{"compound": "SnGeO4", "space_group": "I-4m2, no. 119", "system": "(100)-oriented surface, 5.9 Å thick", "method": "CHGNet 0.3.0 (machine-learned potential)", "surface energy σ [J m⁻²]": 0.54}
{"compound": "antifluorite K2S", "system": "(111)-oriented surface, 8.6 Å thick", "method": "LAK", "remark": "doubtful: it includes the strain energy of another functional's geometry", "surface energy σ [J m⁻²]": 0.23}
{"compound": "hexagonal close-packed Mg", "system": "(0001)-oriented surface, 15.4 Å thick", "measured": "Mg (P63/mmc): mean surface energy 0.79 J/m²", "method": "EAM (force field)", "surface energy σ [J m⁻²]": 0.36}
{"compound": "CoPdGe2", "space_group": "Pmn2_1, no. 31", "system": "(100)-oriented surface, 5.1 Å thick", "method": "DFT (PBEsol)", "surface energy σ [J m⁻²]": 1.57}
{"compound": "SrZrO3", "space_group": "Pnma", "system": "(100) surface, 8.7 Å film", "method": "PET-MAD-S 1.6 (machine-learned potential)", "surface energy σ [J m⁻²]": 1.38}
{"compound": "ZrTiSi2", "space_group": "P2_1/m, no. 11", "system": "(100)-oriented surface, 10.3 Å thick", "method": "DFT (PBE)", "remark": "doubtful: it includes the strain energy of another functional's geometry", "surface energy σ [J m⁻²]": 1.79}
{"compound": "Ti2NbN3", "space_group": "I4/mmm, no. 139", "system": "(110)-oriented surface, 6.4 Å thick", "method": "DFT (PBEsol)", "surface energy σ [J m⁻²]": 1.47}
{"compound": "Al5P2As3", "space_group": "I-4m2, no. 119", "system": "(100)-oriented surface, 4.0 Å thick", "method": "DFT (PBEsol)", "surface energy σ [J m⁻²]": 0.72}
{"compound": "Cd2PI", "space_group": "P3m1, no. 156", "system": "(11-20)-oriented surface, 6.5 Å thick", "method": "DFT (PBEsol)", "surface energy σ [J m⁻²]": 0.28}
{"compound": "NaSnN", "space_group": "P6_3mc, no. 186", "system": "(11-20)-oriented surface, 10.0 Å thick", "method": "r2SCAN+D3(BJ)", "remark": "doubtful: it includes the strain energy of another functional's geometry", "surface energy σ [J m⁻²]": 1.06}
{"compound": "WRuO4", "space_group": "Cmmm", "system": "(100) surface, 13.5 Å film", "method": "PET-MAD-S 1.6 (machine-learned potential)", "surface energy σ [J m⁻²]": 1.50}
{"compound": "SrCaH4", "space_group": "Pmn2_1, no. 31", "system": "(100)-oriented surface, 7.5 Å thick", "method": "DFT (PBE)", "surface energy σ [J m⁻²]": 0.54}
{"compound": "PbGeO3", "space_group": "C2/m, no. 12", "system": "(001)-oriented surface, 6.7 Å thick", "method": "DFT (PBEsol)", "surface energy σ [J m⁻²]": 0.33}
{"compound": "ScTaB2", "space_group": "Pmn2_1, no. 31", "system": "(100)-oriented surface, 4.7 Å thick", "method": "DFT (PBE)", "remark": "doubtful: it includes the strain energy of another functional's geometry", "surface energy σ [J m⁻²]": 2.67}
{"compound": "zinc blende InP", "space_group": "F-43m, no. 216", "system": "(110)-oriented surface, 14.5 Å thick", "measured": "surface energy 0.86 J/m² ((110) face, fracture surface energy)", "method": "r2SCAN meta-GGA", "remark": "doubtful: it includes the strain energy of another functional's geometry", "surface energy σ [J m⁻²]": 0.73}
{"compound": "rutile HfO2", "space_group": "P4_2/mnm, no. 136", "system": "(100)-oriented surface, 4.9 Å thick", "method": "DFT (PBEsol)", "remark": "doubtful: it includes the strain energy of another functional's geometry", "surface energy σ [J m⁻²]": 1.31}